Simulation summary

- Si–C scission (cluster: Si(OH)₃-CH₃, model for: low-k OSG, etchant: aq. HF₂⁻), microsolvated with 1 extra H2O, 1 mol·L⁻¹ etchant, associative (via adduct): DLPNO-CCSD(T)/CBS//B3LYP-D4 plus ωB97M-V/SMD solvation (remark: this method missed its lab check; with so few waters the separated reactants lie too high, so the etchant seems too reactive) Gibbs energy of the reactant complex relative to the separated reactants (25 °C) 8.8 kJ/mol, Gibbs energy of the first transition state relative to the separated reactants (Si-F forms, 25 °C) 57.2 kJ/mol, Gibbs energy of the intermediate relative to the separated reactants (adduct, 25 °C) 39.8 kJ/mol, Gibbs energy of the second transition state relative to the separated reactants (Si-C breaks and H transfer, 25 °C) 152.3 kJ/mol, Gibbs energy of the product complex relative to the separated reactants (25 °C) -85.0 kJ/mol
- aqueous Si-H bond oxidation of an edge SiH-H on a Si₁₀ cluster model of H-terminated Si(100), by H₂O₂ (with HF), extra explicit H2O: 3, etchant: 1 M and preassociated, oxidation: single-step: LC-ωPBE-D3(BJ)/SMD//B3LYP-D4 (remark: this method missed its lab check) Gibbs energy of the reactant complex relative to the separated reactants (25 °C) 24.0 kJ/mol, Gibbs energy of the transition state relative to the separated reactants (Si-O forms, H-O forms, Si-H breaks, O-O breaks and 4 H transfers, 25 °C) 157.1 kJ/mol, Gibbs energy of the product complex relative to the separated reactants (25 °C) -396.4 kJ/mol
- In-As bond breaking by acid hydrolysis (H₃O⁺, aqueous) in the In(OH)₂(H₂O)-AsH₂ cluster model of InAs, 4 extra explicit H2O, [etchant] = 1 M, hydrolysis pathway: LC-ωPBE-D3(BJ)/SMD//B3LYP-D4 (remark: this method missed its lab check; includes the metal's uptake of water; the metal may hold too few waters) Gibbs energy of the reactant complex relative to the separated reactants (25 °C) -42.5 kJ/mol, Gibbs energy of the first transition state relative to the separated reactants (3 H transfers, 25 °C) 31.9 kJ/mol, Gibbs energy of the intermediate relative to the separated reactants (with the bond whole and no new group other than water on the metal, 25 °C) -18.8 kJ/mol, Gibbs energy of the second transition state relative to the separated reactants (In-As breaks, 25 °C) 12.9 kJ/mol, Gibbs energy of the product complex relative to the separated reactants (25 °C) -13.0 kJ/mol
- the aqueous cleavage of the Zr-N bond of Zr(OH)3-NHZr(OH)3 (a cluster model of the oxidised surface of a nitride of Zr) by HF with H3O⁺, 3 further explicit waters, etchant at 1 mol/L, its parts already together, a path on which the metal first binds the new group: ωB97M-V/C-PCM//B3LYP-D4 (remark: this method missed its lab check; includes the metal's uptake of water; the metal may hold too few waters; forms with a further bridge, which can be much lower, were left out) Gibbs energy of the reactant complex relative to the separated reactants (25 °C) -262.7 kJ/mol, Gibbs energy of the intermediate relative to the separated reactants (with the bond whole and a new group other than water on the metal, 25 °C) -312.8 kJ/mol, Gibbs energy of the second transition state relative to the separated reactants (Zr-N breaks and 2 H transfers, 25 °C) -255.5 kJ/mol, Gibbs energy of the product complex relative to the separated reactants (25 °C) -398.1 kJ/mol
- rupture of the Si–N bond of SiH(OH)₂-NHSiH₃ (a molecular model of silicon nitride) by the OH⁻ anion together with the N(CH₃)₄⁺ cation in water, microsolvated by 3 additional H2O, c(preassociated etchant) = 1 mol/L, associative path: LC-ωPBE-D3(BJ)/SMD//B3LYP-D4 (remark: this method missed its lab check) Gibbs energy of the reactant complex relative to the separated reactants (25 °C) -18.1 kJ/mol, Gibbs energy of the first transition state relative to the separated reactants (Si-O forms, 25 °C) 37.8 kJ/mol, Gibbs energy of the intermediate relative to the separated reactants (adduct, 25 °C) 1.9 kJ/mol, Gibbs energy of the second transition state relative to the separated reactants (Si-N breaks and 2 H transfers, 25 °C) 42.0 kJ/mol, Gibbs energy of the product complex relative to the separated reactants (25 °C) -35.8 kJ/mol
- OH⁻-induced splitting of the Si–N bond of the water-solvated silicon nitride cluster Si(NH₂)₃-NH₂, with 6 extra explicit water molecules and 1 M etchant, via an associative route: PBE0-D3(BJ)/SMD//B3LYP-D4 (remark: this method missed its lab check) Gibbs energy of the reactant complex relative to the separated reactants (25 °C) 9.8 kJ/mol, Gibbs energy of the first transition state relative to the separated reactants (Si-O forms, 25 °C) 50.7 kJ/mol, Gibbs energy of the first intermediate relative to the separated reactants (adduct, 25 °C) 23.0 kJ/mol, Gibbs energy of the second intermediate relative to the separated reactants (adduct, 25 °C) 1.0 kJ/mol, Gibbs energy of the third intermediate relative to the separated reactants (adduct, 25 °C) 5.4 kJ/mol, Gibbs energy of the product complex relative to the separated reactants (25 °C) -53.3 kJ/mol
- aqueous cleavage of the Si-O bond of Si(OH)2-O in the ring Si(OH)2O(SiH2O)4 (a cluster model of SiO2) by F⁻ with NH4⁺, microsolvated by 3 additional H2O, c(preassociated etchant) = 1 mol/L, associative path: PBE0-D3(BJ)/SMD//B3LYP-D4 (remark: this method missed its lab check) Gibbs energy of the reactant complex relative to the separated reactants (25 °C) -0.5 kJ/mol, Gibbs energy of the first transition state relative to the separated reactants (Si-F forms, 25 °C) 38.2 kJ/mol, Gibbs energy of the intermediate relative to the separated reactants (adduct, 25 °C) 20.0 kJ/mol, Gibbs energy of the second transition state relative to the separated reactants (Si-O breaks, 25 °C) 58.0 kJ/mol, Gibbs energy of the product complex relative to the separated reactants (25 °C) 21.6 kJ/mol
- Hf-O bond cleavage of the Hf silicate cluster model Hf(OSiH₃)₂(OH)-OSiH₃ by acid hydrolysis with H₃O⁺ in water, 3 extra explicit H2O, [etchant] = 1 M, hydrolysis pathway: LC-ωPBE-D3(BJ)/SMD//B3LYP-D4 (remark: this method missed its lab check; includes the metal's uptake of water; the metal may hold too few waters; forms with a further bridge, which can be much lower, were left out) Gibbs energy of the reactant complex relative to the separated reactants (25 °C) -61.5 kJ/mol, Gibbs energy of the transition state relative to the separated reactants (Hf-O breaks, 25 °C) -3.7 kJ/mol, Gibbs energy of the product complex relative to the separated reactants (25 °C) -26.2 kJ/mol
- the aqueous oxidation of the Ge-Si bond of GeH(SiH3)2-SiH3 (a cluster model of SiGe) by H2O2 with HF, 3 further explicit waters, etchant at 1 mol/L, its parts already together, multistep oxidation: ωB97M-V/SMD//B3LYP-D4 (remark: this method missed its lab check) Gibbs energy of the reactant complex relative to the separated reactants (25 °C) 25.5 kJ/mol, Gibbs energy of the intermediate relative to the separated reactants (with the bond whole, 25 °C) 112.6 kJ/mol, Gibbs energy of the second transition state relative to the separated reactants (Ge-O forms, Ge-Si breaks, O-O breaks and 2 H transfers, 25 °C) 126.3 kJ/mol, Gibbs energy of the product complex relative to the separated reactants (25 °C) -393.3 kJ/mol
- aqueous Si–H oxidation of Si(OH)₃-H with H₂SO₅ as the oxidant, multi-step oxidation pathway, 3 extra explicit waters, 1 mol L⁻¹ pre-associated etchant: PBE0-D3(BJ)/SMD//B3LYP-D4 (remark: this method missed its lab check) Gibbs energy of the reactant complex relative to the separated reactants (25 °C) 10.6 kJ/mol, Gibbs energy of the first transition state relative to the separated reactants (Si-O forms and 2 H transfers, 25 °C) 52.9 kJ/mol, Gibbs energy of the intermediate relative to the separated reactants (adduct, 25 °C) 47.5 kJ/mol, Gibbs energy of the second transition state relative to the separated reactants (H-O forms, Si-H breaks, O-O breaks and 2 H transfers, 25 °C) 77.4 kJ/mol, Gibbs energy of the product complex relative to the separated reactants (25 °C) -445.4 kJ/mol
- aqueous cleavage of the Ge-H bond of Ge(GeH3)3-H (a cluster model of germanium) by acid hydrolysis with H3O⁺, 3 extra explicit H2O, [etchant] = 1 M, direct route, no adduct: r2SCAN-D4/SMD//B3LYP-D4 (remark: this method missed its lab check) Gibbs energy of the reactant complex relative to the separated reactants (25 °C) 35.4 kJ/mol, Gibbs energy of the transition state relative to the separated reactants (Ge-O forms, Ge-H breaks and 2 H transfers, 25 °C) 134.6 kJ/mol, Gibbs energy of the product complex relative to the separated reactants (25 °C) 30.2 kJ/mol
- H₂O₂ cleavage of the Si–N bond in Si(OH)₃–N(SiH₃)₂ (Si3N4 cluster model) in aqueous solution, without O–O bond scission, with 3 extra explicit water molecules and 1 M etchant, via an associative route: ωB97M-V/SMD//B3LYP-D4 (remark: this method missed its lab check) Gibbs energy of the reactant complex relative to the separated reactants (25 °C) 17.9 kJ/mol, Gibbs energy of the first intermediate relative to the separated reactants (adduct, 25 °C) 80.2 kJ/mol, Gibbs energy of the second transition state relative to the separated reactants (H transfer, 25 °C) 102.1 kJ/mol, Gibbs energy of the second intermediate relative to the separated reactants (adduct, 25 °C) 49.4 kJ/mol, Gibbs energy of the third transition state relative to the separated reactants (Si-N breaks, 25 °C) 52.4 kJ/mol, Gibbs energy of the product complex relative to the separated reactants (25 °C) 15.5 kJ/mol
- OH⁻-mediated scission of the Si-O bond in Si(OH)₂F-OH, in water, with 3 extra explicit water molecules and 1 M etchant, via an associative route: DLPNO-CCSD(T)/CBS//B3LYP-D4 plus ωB97M-V/SMD solvation (remark: this method missed its lab check) Gibbs energy of the reactant complex relative to the separated reactants (25 °C) -25.2 kJ/mol, Gibbs energy of the first transition state relative to the separated reactants (Si-O forms, 25 °C) 26.9 kJ/mol, Gibbs energy of the intermediate relative to the separated reactants (adduct, 25 °C) -19.8 kJ/mol, Gibbs energy of the second transition state relative to the separated reactants (Si-O breaks and 2 H transfers, 25 °C) 29.3 kJ/mol, Gibbs energy of the product complex relative to the separated reactants (25 °C) -25.5 kJ/mol
- H₃PO₄-induced splitting of Si(OH)₃-OSi(OSiH₃)₃ (SiO₂ model cluster) at its Si–O bond under aqueous conditions, with 3 extra explicit water molecules and 1 M etchant, via an associative route: PBE0-D3(BJ)/SMD//B3LYP-D4 (remark: this method missed its lab check) Gibbs energy of the reactant complex relative to the separated reactants (25 °C) 11.7 kJ/mol, Gibbs energy of the first transition state relative to the separated reactants (Si-O forms, 25 °C) 52.4 kJ/mol, Gibbs energy of the first intermediate relative to the separated reactants (adduct, 25 °C) 49.8 kJ/mol, Gibbs energy of the second transition state relative to the separated reactants (H transfer, 25 °C) 61.2 kJ/mol, Gibbs energy of the second intermediate relative to the separated reactants (adduct, 25 °C) 65.3 kJ/mol, Gibbs energy of the third transition state relative to the separated reactants (Si-O breaks, 25 °C) 71.0 kJ/mol
- wet-etch reaction in which HF in water breaks the Si-Si bond of silicon modeled as a SiH₂(SiH₃)-SiH₃ cluster, with 6 extra explicit water molecules and 1 M etchant, via an associative route: r2SCAN-D4/SMD//B3LYP-D4 (remark: this method missed its lab check) Gibbs energy of the reactant complex relative to the separated reactants (25 °C) 29.7 kJ/mol, Gibbs energy of the first transition state relative to the separated reactants (Si-F forms and 2 H transfers, 25 °C) 85.3 kJ/mol, Gibbs energy of the intermediate relative to the separated reactants (adduct, 25 °C) 75.0 kJ/mol, Gibbs energy of the second transition state relative to the separated reactants (Si-Si breaks and H transfer, 25 °C) 105.5 kJ/mol, Gibbs energy of the product complex relative to the separated reactants (25 °C) -29.9 kJ/mol
- the aqueous cleavage of the Si-C bond of SiF3-CH=CH2 (a cluster model of a low-k film, as made or after a plasma) by OH⁻, 3 further explicit waters, etchant at 1 mol/L, associative path: DLPNO-CCSD(T)/CBS//B3LYP-D4 plus ωB97M-V/SMD solvation (remark: this method missed its lab check) Gibbs energy of the reactant complex relative to the separated reactants (25 °C) 35.5 kJ/mol, Gibbs energy of the first intermediate relative to the separated reactants (adduct, 25 °C) -57.4 kJ/mol, Gibbs energy of the second transition state relative to the separated reactants (Si-O forms, 25 °C) -14.7 kJ/mol, Gibbs energy of the second intermediate relative to the separated reactants (adduct, 25 °C) -12.2 kJ/mol, Gibbs energy of the third transition state relative to the separated reactants (Si-C breaks and H transfer, 25 °C) 81.2 kJ/mol, Gibbs energy of the product complex relative to the separated reactants (25 °C) -153.7 kJ/mol